DFT results

crystal  case  functional  remark  result
bare (100)-oriented Si surface reconstructed into a p(2×2) pattern of tilted dimers  reaction Ge2H6 → GeH2(GeH3)* + H*, 1.18 nm² supercell  rev-vdW-DF2//r²SCAN+rVV10  r2SCAN+rVV10 missed its lab check on barriers; a lower path may exist  Ea from the adsorbed state 0.20 eV; transition-state energy relative to the separated reactants -0.47 eV
amorphous SiO2 with an areal OH density of 4.1 groups/nm²  reaction O-H* + O-AlMe(OiPr)* → (O)2Al(OiPr)* + CH4 (later ligand exchange; following O-H* + AlMe2(OiPr) → O-AlMe(OiPr)* + CH4; the grafted Al is bonded to one O and one OH of the surface), 1.45 nm² surface cell  ωB97M-V//r²SCAN+rVV10  r2SCAN+rVV10 missed its lab check on barriers; a higher saddle may lie on the way; one patch of a glass that a learned potential made  E_act 0.98 eV